At the r2SCAN+rVV10 with HSE06 band edges level, Se on the Te site (Se$_{Te}$) in monoclinic Mg$_{3}$Te$_{2}$Se in Cc, #9 (site 4a at 0.39 0.25 0.64, in the growth that favours it most) shows a formation energy with Fermi level in mid gap of 0.08 eV.
At the HSE06 hybrid DFT level, La replacing Ba (La$_{Ba}$) in monoclinic BaTe$_{2}$F$_{10}$ in C2/c, #15 shows a transition level above valence band (+1/-1) of 4.52 eV and a transition level below conduction band (+1/-1) of 2.04 eV.
According to r2SCAN meta-GGA, Si on As's site next to a vacancy of Ga in zinc-blende GaAs in F-43m (remark: Si_As–v_Ga(0) can rearrange into a lower defect; Si_As–v_Ga can rearrange into a lower defect) has a transition level above valence band (0/-2) of 0.29 eV.
According to r2SCAN+rVV10 with HSE06 band edges, Cd on Mg's site in MgHg2CdTe4 in I-42m (in the growth that favours it most) has a formation energy with Fermi level in mid gap of -0.03 eV.
At the r2SCAN meta-GGA level, kesterite Cu$_{2}$BeSnSe$_{4}$(110) surface (top layer a half-occupied layer of Se, then Se and CuSn) shows a work function of 5.25 eV.
At the r2SCAN with HSE06 band edges level, Cl on O's site in Ba5SrO6 in C2/m (site 8j at 0.24 0.34 0.74) shows a transition level above valence band (+1/0) of 3.48 eV and a transition level below conduction band (+1/0) of 0.00 eV.
According to r2SCAN+U, HoFeO$_{3}$ perovskite(001) surface (top layer 2 O, then O, from the bulk band edges) (remark: 4f levels left out) has an ionization potential of 5.98 eV.
According to r2SCAN+rVV10 with HSE06 band edges, Eu replacing Cd (Eu$_{Cd}$) in rhombohedral ordered CdTe$_{0.75}$Se$_{0.25}$ in R3m, #160 (site 3a at 0 0 0.74, in the growth that favours it most) (remark: further charges may be stable) has a formation energy with Fermi level in mid gap of 1.59 eV.